Crystal; Case; Method; Remark; Binding energy E_b of the indium 3d5/2 level with respect to the vacuum level of the surface without adsorbates (calibrated to one measured line) [eV]
bare amorphous InGaZnO4; "surface In atom (bonded to 4 O; 4.2 Å below the adsorbate-free surface's top heavy atom) beside reacted F2 (split into F (on Ga and Zn) and F (on Zn)), coverage 0.86 per nm²"; r2SCAN ΔSCF on r2SCAN+rVV10 geometries; "its lab check passed, but had no case like this; one small patch, and a learned potential made the glass; its calibration, in a metal, may not carry over; other products may be lower"; 450.62
OH-terminated α-cristobalite SiO2(101) bearing 4.9 single Si–OH groups per square nanometer; In atom (bonded to 3 Cl, and to O of the surface) of intact adsorbed InCl3, at a coverage of 0.61/nm²; r2SCAN ΔSCF on r2SCAN+rVV10 geometries; "its lab check passed, but had no case like this; its calibration, in a metal, may not carry over"; 451.85